{"compound": "α-PbO2-type O2Sn", "space_group": "#60", "system": "W substituting for Sn, substituted fraction x = 1/8", "method": "mBEEF", "cell spin magnetic moment [μB]": 1.969}